ReRuB2(11-22) slab (P-6m2) by DFT-r2SCAN -> vacuum work function 4.32 eV
SnO (Pbca) by r2SCAN+rVV10 -> heat of formation -1.41 eV atom⁻¹; vs observed: SnO (tetragonal, P4/nmm): formation enthalpy = -286 kJ/mol
chalcopyrite magnesium germanium diarsenide by r2SCAN+rVV10 -> ρ 4.20 g/cm3, ΔE vs. competing phases 13 meV/atom, E_coh 3.35 eV atom⁻¹
AgGa2P5 (I-42m) by HSE06+D3 -> magnetization M 0.00 μB/atom
KIn3S5 (R32) by DFT-HSE06 -> computed band gap 2.83 eV
SrCo12B6 (R-3m) by DFT-r2SCAN -> second-highest principal plasma energy divided by the highest 1, integrated solar absorptance A_sol of an optically flat surface 39 %, visible light transmittance of a film 10 nm thick 23 %, plasmonic figure of merit −ε′/ε″ at 633 nm 0.17, reflectance R at λ = 633 nm 58 %, polarised reflectance contrast ΔR at 633 nm 1 points
B3N2 (I-43d) by r2SCAN with independent particles and HSE06's gap, where absorption reaches 1 per μm (remark: by direct transitions alone, 0.25 eV above the indirect gap) -> absorption onset (α = 1 μm⁻¹) 2.76 eV
chalcopyrite BeCN2 by DFT-HSE06 -> computed smallest direct band-gap energy E_g,dir 5.18 eV, ρ 3.38 g/cm3, ΔE vs. competing phases 98 meV/atom
Co3Mn3Ge2Te4 (P-6m2) by DFT-PBEsol (remark: the magnetic order is undecided) -> magnetization M 0.15 μB/atom
MgIn4P4Te (R3m) by DD-r2SCANH with spin-orbit coupling -> computed band gap 1.33 eV
ZnIn2SnN4 (Pmn21) by DFT-HSE06 -> maximum phonon frequency ω_max at Γ (HSE06, no NAC) 655 cm-1
Na7Ca2Pd(105) slab (P4/mmm) by DFT-r2SCAN -> vacuum work function 2.91 eV